First-principles data

compound	system	theory	remark	EIS − E(site⁰) − E(NH3, gas) [eV]	final-state energy on the reaction path, measured from the unreacted neutral site and isolated NH3 [eV]
normal Zn-O bond near the interface of a-SiO2 on a-InGaZnO4	0.6 Å into the amorphous SiO2 from interface 1, total charge 0, reaction: among the atoms of Zn-O + NH3, a step that breaks In-O, In-O, Zn-O, Zn-O, Zn-O, Si-N and N-H and forms In-O, Zn-N, Zn-O, Zn-N and O-H	r2SCAN+rVV10	one path at one site in one model; may include a change elsewhere in the stack; not checked against measurements	-0.94	1.36